1. orthorhombic ordered Ba<sub>0.5</sub>Sr<sub>0.5</sub>CaSn [Pmn2<sub>1</sub>, no. 31], shear strain of +3.6% between the [001] and [100] directions: PBEsol calculated band gap 0.25 eV